Computed values

Q: What does vdW-DF-C09 give for the (110) surface of Co4Pt4Ni in I4/mmm (11.2 Å film)?
A: The magnetic moment is 1.07 μ_B/atom.